Computed values

Calculations on ordered Mg0.75Cd0.25 (Pm-3m) with MS-B86bl yield a volume per atom of 22 Å3/atom.

With HSE06+BSE, we obtain for AlBN2 (P-4m2) a RI at 589 nm (incl. excitons) of 2.134.

With GGA-PBEsol, we obtain for ordered Hf0.75Ti0.25N (P4/mmm) a formation energy of -1.9 eV per atom.

Calculations on tetragonal KHF2 with GGA-PBEsol yield an elastic tensor component C33 of 48.62 GPa, an elastic tensor component C44 of 11.19 GPa, a Poisson's ratio (Hill) of 0.280, a polycrystalline longitudinal sound velocity of 4.489 km s⁻¹, an isotropic aggregate V_S of 2.480 km s⁻¹ and an elastic Debye temperature θ_D of 347.5 K.

Calculations on Cd2Mg2S3Se (R3m) with DD-r²SCANH yield a theoretical energy gap of 3.5 eV.

With HSE, we obtain for Cd4SSe2Te (Cmmm) a formation energy of -0.5 eV per atom.

Calculations on PtPd2Al (I4/mcm) with r²SCAN yield a volume per atom of 15 Å3/atom.

With rev-vdW-DF2, we obtain for RbNaMgZnAs2 (Pmm2) (remark: doubtful: it includes the strain energy of another functional's geometry) an energy of mixing ΔE_mix (reference states: RbNaMg2As2 and RbNaZn2As2, both in space group P4mm) of -4.569 meV per atom.